Simulation summary

Calculations on the (11-20) surface of BaGa (space group P63/mmc) (8.4 Å film) with HSEsol yield an electron work function of 2.8 eV.
With TM, we obtain for a (11-20) slab of HfZr2NbN4 (space group R-3m) (8.0 Å thick film) a calculated energy gap of 0.0 eV.
With LDA+SOC, we obtain for a (0 0 1) slab of NpSe (space group Fm-3m) (11.4 Å thick film) an electron work function of 3.3 eV.
Calculations on In substituting for Sn in ScCuSnSe2Te (space group Cmcm) (1 in 6) with r²SCAN yield a substitutional energy of -0.3 eV.